r2SCAN gives Sn<sub>4</sub>Zn<sub>3</sub>Ba<sub>2</sub>Ge (space group P-4m2, No. 115) a resistivity times mean free path along worst axis of 246 ×10⁻¹⁶ Ω m².